Computed values

| crystal | space group | functional | mean atomic volume [Å³ per atom] |
|---|---|---|---|
| tetragonal NaAg6Sn2 | P4/mmm, No. 123 | PBEsol | 20.5 |